Calculated properties

AuCuSn2 (Pnnm)
functional: DFT-PBEsol
density of states N(E) averaged over approximately E_F ± 0.2 eV: 0.324 states/eV per atom

Ba2TiSnO6 (Amm2)
functional: DFT-PBE
theoretical largest E_g near the Fermi energy: 2.021 eV
theoretical energy separation between the highest filled and lowest empty states: 2.021 eV

Pt2TiAl6 (C2/m), Cd substituting for Al (4-fold site), 1 in 24
functional: DFT (r2SCAN)
remark: doubtful: it includes the strain energy of another functional's geometry
substitutional energy: 1.4 eV

Sn3Si2GeO12 (P2)
functional: optB88-vdW
theoretical E_g: 2.5 eV